Computed values

Within dielectric-dependent PBE0, a-Mg0.7In0.3O1.15 on top of 4H-SiC (remark: a learned potential made the glass) is found to have a computed insulator band gap of 4.047 eV.
Ge_Si at the NiSi(212)/Si(001) interface (impurity sheet density 0.56×10¹⁴ cm⁻²) was studied in r2SCAN (remark: the contact is strongly strained; an idealized interface; this method failed its lab check), where its segregation energy relative to bulk silicon equals -0.05 eV and its impurity segregation energy (interface minus bulk NiSi) equals -0.46 eV.
Within r²SCAN+rVV10 with HSE06 band edges, a rutile IrO2 (100)/orthorhombic P (010) stack (remark: this method failed a lab check: a barrier's change between two metals on one substrate) is found to have a φ_Bn of -0.05 eV and a φ_Bp of 0.44 eV.
Within r2SCAN, RhGa on an AlGaSb2 (001) substrate is found to have an interface energy per unit area of 0.59 J/m².
an AlNi/a-SiO2 gate stack was studied in r²SCAN with HSE06 band edges (remark: a learned potential made the glass; doubtful), where its φ_Bp equals 5.121 eV.
Within r²SCAN+rVV10, Pb(111) on LiNbO3(11−20) (lithium niobate structure) (remark: this method failed a lab check: a work of adhesion's change between two substrates) is found to have an interface separation energy of 0.38 J/m², a work of adhesion W_ad (at most 2γ_metal) of 0.38 J/m² and a θ_c of 100 deg.
X1-La2SiO5 (10-1)/rhombohedral LaSb5O12 (10-14) was studied in r²SCAN+rVV10 with HSE06 band edges, where its valence band step from LaSb5O12 to La2SiO5 equals -0.22 eV and its conduction band step from LaSb5O12 to La2SiO5 equals 1.32 eV.
Within r²SCAN+rVV10 with dielectric-dependent hybrid r²SCAN band edges, tetragonal CdGeAs2 (110)/tetragonal AgAlSe2 (110) (remark: not checked against measurements) is found to have a valence band step from AgAlSe2 to CdGeAs2 of 1.23 eV and a conduction band step from AgAlSe2 to CdGeAs2 of -1.09 eV.
a tetragonal TiAl3 (001)/hexagonal WSe2 (0001) stack was studied in r²SCAN+rVV10 with HSE06 band edges (remark: this method failed a lab check: a barrier's change between two metals on one substrate), where its φ_Bn equals 0.53 eV and its φ_Bp equals 0.89 eV.
Within HSE06 + SOC, the interface of AlGaN (Al fraction 0.125) with GaN, (0001) orientation, at the in-plane lattice constant of Mg0.0625Zn0.9375O is found to have a conduction band step from Al0.125Ga0.875N to GaN of -0.123 eV, a computed band gap of Al0.125Ga0.875N of 3.244 eV and a computed band gap of GaN of 3.029 eV.
P-3m1 PtTe2(0001) on R-3m UO2F2(0001) was studied in r²SCAN+rVV10 (remark: this method failed a lab check: work of separation), where its work of separation per unit area equals 0.40 J/m².
Be5Au on a 4H-SiC (0001) substrate was studied in r²SCAN with HSE06 band edges (remark: this method failed its lab check), where its φ_Bn equals 1.36 eV and its φ_Bp equals 1.78 eV.
a film of rhombohedral Bi (01-12) on cubic MgTe2 (110) was studied in r²SCAN+rVV10, where its shortest distance across the interface equals 2.90 Å and its interfacial dipole equals -0.67 eV.
Within r2SCAN, a crystalline NiW/a-ZrO2 gate stack, with 7 interfacial O atoms per nm² (remark: a learned potential made the glass; this method failed its lab check) is found to have an eWF of 4.524 eV.
Within r²SCAN+rVV10, monolayer SnSe2 on As(0001) is found to have a work of adhesion W_adh for rigid separation of 0.388 J/m², an interlayer spacing at the contact of 2.699 Å, a WF of the contact of 4.613 eV and a change in E_vac after adding the 2D layer of 0.488 eV.
CuTe on a β-Ga2O3 (001) substrate was studied in r2SCAN, where its interface energy per unit area equals 1.52 J/m².
Within r²SCAN with hybrid band edges, a-B0.8Zn0.2O1.4 on top of GaN (remark: a learned potential made the glass) is found to have a valence band step from B0.8Zn0.2O1.4 to GaN of 1.905 eV.
Within r²SCAN with HSE06 band edges, TaPd2 on an AlGaN2 (000-1) substrate (remark: this method failed its lab check) is found to have a φ_Bn of 2.12 eV and a φ_Bp of 2.06 eV.
Y3Si5 on a Si (110) substrate, with interfacial Pt was studied in r2SCAN, where its interface energy per unit area equals 0.17 J/m².
a film of orthorhombic PtSi (101) on cubic LaAlO3 (110) was studied in r²SCAN+rVV10, where its shortest distance across the interface equals 1.70 Å and its interfacial dipole equals 1.37 eV.
a film of cubic SrF2 (111) on hexagonal WC (10-10) was studied in r²SCAN+rVV10 (remark: this method missed its lab check), where its ion-clamped dielectric constant of the film perpendicular to its plane equals 2.18.
a film of cubic PbS (111) on enargite Cu3AsS4 (010) was studied in r²SCAN+rVV10, where its work of separation per unit area equals 0.28 J/m², its shortest distance across the interface equals 3.05 Å and its interfacial dipole equals -0.69 eV.
Within a dielectric-dependent hybrid + SOC, the interface of β-(Al0.25Ga0.75)2O3 with β-Al1.25In0.5Ga0.25O3, (010) orientation, at the in-plane lattice constant of β-(Al0.25Ga0.75)2O3 is found to have a conduction band step from β-(Al0.25Ga0.75)2O3 to β-Al1.25In0.5Ga0.25O3 of -0.141 eV, a computed band gap of β-(Al0.25Ga0.75)2O3 of 5.583 eV and a computed band gap of β-Al1.25In0.5Ga0.25O3 of 5.639 eV.
a cubic YPd3 (100)/orthorhombic InS (100) stack was studied in r²SCAN+rVV10 with HSE06 band edges (remark: this method failed a lab check: a barrier's change between two metals on one substrate), where its φ_Bn equals -0.09 eV and its φ_Bp equals 1.98 eV.
Within r2SCAN, a crystalline NbRu/a-ZrO2 gate stack, with 2 interfacial O atoms per nm² (remark: a learned potential made the glass) is found to have a vacuum work function of the separated metal slab of 4.493 eV and a work of adhesion W_ad for rigid separation of 3.575 J/m².
Within a dielectric-dependent hybrid + SOC, the interface of KTa0.5Sb0.5O3 with PbHf0.5Ti0.5O3, (001) orientation, at the in-plane lattice constant of SrTiO3 (remark: this method failed a lab check: barrier for electrons) is found to have a conduction band step from KTa0.5Sb0.5O3 to PbHf0.5Ti0.5O3 of -0.796 eV.
Within r²SCAN+rVV10, a film of monoclinic TiS3 (001) on trigonal ThCu2P2 (0001) is found to have a work of separation per unit area of 0.66 J/m², a shortest distance across the interface of 2.41 Å and an interfacial dipole of 0.33 eV.
Within r²SCAN+rVV10 with HSE06 band edges, P63/mmc Cr2AlC(0001) on F-43m Li2AgSb(110) (remark: this method failed a lab check: a barrier's change between two metals on one substrate) is found to have a φ_Bn of 0.66 eV and a φ_Bp of 0.00 eV.
Within r²SCAN+rVV10 with HSE06 band edges, tetragonal Sr4As2O (101)/trigonal Ge2Sb2Te5 (0001) is found to have a valence band step from Ge2Sb2Te5 to Sr4As2O of -0.11 eV and a conduction band step from Ge2Sb2Te5 to Sr4As2O of 1.30 eV.
Within r²SCAN+rVV10, Pmmn Cu3Al(001) on P-3m1 ZrS2(0001) (remark: this method failed a lab check: work of separation) is found to have a work of separation per unit area of 0.78 J/m².
Within r²SCAN+rVV10, a film of cubic BaZrO3 (100) on orthorhombic SrZrO3 (010) is found to have a work of separation per unit area of 2.82 J/m², a shortest distance across the interface of 2.08 Å and an interfacial dipole of 1.38 eV.
Within r²SCAN+rVV10, the corundum-type Ga2O3 (0001)–Ag (001) interface (remark: this method failed a lab check: a work of adhesion's change between two substrates) is found to have an interface separation energy of 1.04 J/m², a work of adhesion W_ad (at most 2γ_metal) of 1.04 J/m² and a θ_c of 101 deg.